CsCl-type InLa (Pm-3m)
functional: LDA
volume: 29 Å³/atom

Cu2MnGeS4 (I-4)
functional: PET-OMat-S (machine-learned potential)
volume: 19 Å³/atom